First-principles data

compound, space group, system, theory, remark, result
clean W(110), -, "MoCl5 adsorbed on a full inhibitor layer of acetylacetone (enol) (bound by Hacac → C5H7O2* + ½ H2; 2.7 per nm²), less one molecule per cell,, 1.48 nm² supercell", transition-state theory on rev-vdW-DF2//r²SCAN+rVV10, not checked against measurements; with estimated vibrations, Arrhenius activation energy of molecular desorption (400 °C) 6.06 eV; log10 of the rate constant of molecular desorption in s⁻¹ (250 °C) -39.7; log10 of the rate constant of molecular desorption in s⁻¹ (400 °C) -26.7; log10 of the rate constant of molecular desorption in s⁻¹ (550 °C) -18.4
F_O defect in a-In-Ga-Zn-O with a cation ratio of In:Ga:Zn = 2:1:3, -, "site: O, original coordination: 2 Zn (1.85, 2.10 Å) + 1 In (2.15 Å), Fermi level: CBM, reference states: ½F2 and ½O2", DD-PBE0, a learned potential made the glass; not checked against measurements; one site in one model, formation energy (charge +1) -1.62 eV
amorphous In-Ga-Zn oxide (In:Ga:Zn = 1:2:1), -, "O atom (bonded to 2 In and 1 Ga at 1.80 to 2.15 Å), defect-free, quenched sample 1", r²SCAN with semicore states, such values missed their lab check; a learned potential made the glass, quadrupole coupling C_Q of ¹⁷O 5.57 MHz
O-vacancy defect near the interface between SiO2 and Si(111), -, "site in the amorphous SiO2 film, 1.0 Å off interface 2, CN = 2 (Si)", TASK, one site in one model; one charge is only metastable; the same calculation in HSE06 missed its lab check, transition level above valence band of Si (+1/0) -2.75 eV
an N dangling bond (backed by two Si and one Al) near the interface of Si3N4 on the polar faces of Al0.25Ga0.75N, -, "1.1 Å into the amorphous Si3N4 from interface 1, the metal face, (0001), of Al0.25Ga0.75N against Si3N4", HSE, one site in one model, "net spin moment (charge state -1) 0.00 μB; length of the N atom's shortest bond, to Si (charge state -1) 1.739 Å; intrinsic atomic orbital (IAO) charge of the N atom (charge state -1) -1.10 e"
"CH3CH(ads) → CH3(ads) + CH(ads) on TiSi(210) (Si termination, cell axes b < c < a)", -, -, rev-vdW-DF2, this method missed its lab check, activation barrier from the adsorbed reactant 1.71 eV
a-Al2O3 with F coverage of 7.2 nm⁻², -, "C atom (bonded to 2 H, O and C) of intact adsorbed EtOH, coverage = 0.90/nm2", r²SCAN+rVV10, "one small patch, and a learned potential made the glass; the surface is metastable, as it has a lower form", bond length C-H 1.09 Å; bond length C-O 1.48 Å; bond length C-C 1.50 Å; height above the adsorbate-free surface's top heavy atom 0.9 Å
Cl/Si(100) at a coverage of 8.5 nm⁻² (substrate initially bare with p(2×2) buckled dimers), -, "recoil ejection of SiCl3 from the surface, outward momentum normal to the surface imparted to the entire SiCl3 moiety, attached via 1 Si–Si bond with its Si lying 1.35 Å beneath the topmost atom, 1.18 nm² simulation cell, 0 K", r²SCAN, Bader's method divides the host's own bonds unreliably, Bader charge of the kicked Si (before the kick) 2.02 e; mean Bader charge of the Si bonded to it (before the kick) 0.14 e
the reaction Ru(dmbd)(CO)3* → Ru(CO)3* + dmbd* on Ru(0001) precovered with 0.6 dmbd per nm², -, "1.59 nm² cell, dmbd: 2,3-dimethylbutadiene", harmonic transition-state theory on optB88-vdW//rev-vdW-DF2, "the same calculation in rev-vdW-DF2 missed its lab check on clean surfaces' barriers; a ligand is bound by another atom than usual; DFT didn't follow the whole path; may be too fast, as any rise to the separated fragments isn't counted", log10 of the forward rate constant in s⁻¹ (200 °C) -0.8; log10 of the forward rate constant in s⁻¹ (300 °C) 1.6; log10 of the forward rate constant in s⁻¹ (400 °C) 3.4
gas-phase dissociative electron attachment e⁻ + AlH2(NHtBu) → AlH(NHtBu)⁻ + H, -, -, B2GP-PLYP-D3(BJ)//ωB97X-D3(BJ), not checked against measurements, thermochemical threshold energy at 0 K 2.63 eV
the reaction Ti(N(CH3)2)2Cl2* + AlI2* → Ti(N(CH3)2)2Cl* + AlClI2* on Al-terminated γ-TiAl(110), -, -, harmonic transition-state theory on rev-vdW-DF2, this method missed its lab check on barriers; a lower minimum lies just before the saddle, "log10 of the forward rate constant in s⁻¹ (200 °C, per site at unit coverages) 8.8; log10 of the forward rate constant in s⁻¹ (300 °C, per site at unit coverages) 9.6; log10 of the forward rate constant in s⁻¹ (400 °C, per site at unit coverages) 10.1"
MoN (molybdenum mononitride), "Pnma, orthorhombic", "Ru dissolved, rich limits from the elemental reference phases or the onset of spontaneous vacancy formation, neglecting secondary compound phases", optB86b-vdW on r²SCAN geometries, "the same calculation in r2SCAN missed its lab check; the perfect host can distort, which makes this less sure; this route is in doubt", "equilibrium activation energy of diffusion by Mo vacancies, from its most stable site (Mo-rich) 3.80 eV; equilibrium activation energy of diffusion by Mo vacancies, from its most stable site (N-rich) 2.72 eV"